Computed values

crystal & symmetry & system & method & remark & result \\
\hline
Hf$_{2}$SnS$_{2}$Se$_{4}$ & P3m1 & biaxial ε$_{∥}$ = +3%, (0001) plane & PET-OMAD-S+D3(BJ) (machine-learned potential) & - & minimum optical phonon frequency ω$_{min}$ at the Γ point (imaginary modes negative) 24.74 cm-1 \\
NiAl$_{5}$ & C2/m & - & MACE-MPA-0 (machine-learned potential) & - & ΔE$_{f}$ -0.12 eV/atom \\
CsK$_{2}$SbO$_{4}$ & I$\bar{4}$2m & at 5 GPa & DFT (r2SCAN) & - & ε$_{s}$ 7.3 \\
Rh$_{2}$Cu$_{3}$ & R$\bar{3}$m & - & SG4 & - & density of states within about 0.2 eV of the Fermi energy 0.848 states/eV per atom \\
K$_{2}$ZnGeO$_{4}$ & I$\bar{4}$ & - & DFT (r2SCAN) & - & direction-averaged hole mass m$_{h}$ (harmonic mean) 2.491 m_0 \\
Al$_{2}$SiS & I$\bar{4}$2d & -2% uniaxial deformation along [100] & DFT (r2SCAN) & - & cell parameter along the c axis 11.31 Å; density 2.209 g/cm³; mean nearest-neighbour (NN) spacing 2.401 Å; shortest S–neighbor distance in the first coordination shell 2.410 Å; largest S–ligand distance in the first coordination shell 2.421 Å; average lateral strain 0.716 % \\
Hf$_{2}$CSb & P6$_{3}$/mmc & - & MACE-MPA-0 (machine-learned potential) & - & G$_{H}$ 85.31 GPa; Hill-averaged Young's modulus 220.1 GPa; elastic modulus C$_{11}$ 276.1 GPa; elastic modulus C$_{12}$ 124.5 GPa; elastic modulus C$_{13}$ 126.6 GPa; elastic modulus C$_{33}$ 263.1 GPa \\
NiCoS$_{2}$ & P$\bar{4}$m2 & - & HISS & - & max. atomic spin moment m$_{s}$ 2.538 Bohr magnetons \\
pyrite-type GeN$_{2}$ & - & +1.5% biaxial strain parallel to (001), zero out-of-plane strain & DFT-PBEsol & without LO-TO splitting & highest-frequency Γ mode without LO–TO splitting 967 cm-1 \\
TiSe & P4/mmm & - & DFT-PBEsol & - & polycrystalline transverse sound velocity 3.979 km s⁻¹; θ$_{D}$ from elastic constants 520.9 K \\
Sc2Zr2CoNiZn2 & I4mm & at 8 GPa & MS-B86bl & - & volume per atom 16.1 A^3/atom \\
Cs$_{2}$K$_{2}$OAt$_{2}$ & I4/mmm & - & r²SCAN+D3(BJ) & - & minimum optical phonon frequency ω$_{min}$ at the Γ point (imaginary modes negative) 27.08 cm-1; mean high-frequency relative permittivity 3.141; long-wavelength index of refraction (isotropic average) 1.772 \\
ZrPtGa & P6$_{3}$/mmc & -0.75% uniaxial deformation along [11$\bar{2}$0] & PET-MAD-S 1.6 (machine-learned potential) & - & minimum optical phonon frequency ω$_{min}$ at the Γ point (imaginary modes negative) -60.15 cm-1 \\
ScAgAlSn & Pmmm & on the lattice of ScAgGaSn & PET-OMat-S (machine-learned potential) & - & minimum optical phonon frequency ω$_{min}$ at the Γ point (imaginary modes negative) 64.52 cm-1 \\
Pd$_{3}$PtAg$_{2}$S$_{6}$ & P$\bar{3}$m1 & at 4 GPa & PET-OMat-S (machine-learned potential) & - & volume per atom 17.8 A^3/atom \\
PbHgS2 & Amm2 & on the lattice of PbSnS2 & rVV10 & - & minimum optical phonon frequency ω$_{min}$ at the Γ point (imaginary modes negative) -61.04 cm-1 \\